Calculated properties

Compound	Symmetry	Functional	Remark	Machine-learned force field (MLFF) energy of side-by-side N$_2$ dissociation products at MLFF-optimized geometries [eV]
(210) MnCo$_{10}$Al$_9$ surface	I4/m	PET-MAD, on structures that it relaxed and DFT didn't	on (210), nearest to Mn	-3.13